Simulation summary

* neptunium trioxide (NpO$_{3}$) (I4/mcm, tetragonal): r2SCAN calculated E$_{g}$ 1.73 eV